First-principles data

rev-vdW-DF2 predicts that interstitial S in the subsurface of Co/Si-terminated CoSi2(110) (1.2 S atoms/nm², most stable site up to 2.15 Å deep) (remark: this method missed its lab check on pure metals; metastable, as a structure with a displaced host atom lies over 1 eV lower) has a S incorporation energy referenced to gaseous H2S minus H2 (negative means exothermic) of 2.82 eV and an energy relative to adsorbed S of 4.17 eV. LDA on r2SCAN+rVV10 geometries predicts that a substrate-free ZrO2 film 6 cation layers thick, cut parallel to the (-111) plane of the monoclinic P21/c crystal (with 2 H2O taken up on each face, doped with 2 La for Zr and 1 O vacancy per 44 Å² cell, dopants in the outermost cation layer) (remark: not checked against measurements; includes a lasting rearrangement of the host; sensitive to the arrangement of H) has a dopant-induced shift in the vacuum-level step ΔE_vac (dopant side minus far side) of -0.29 eV.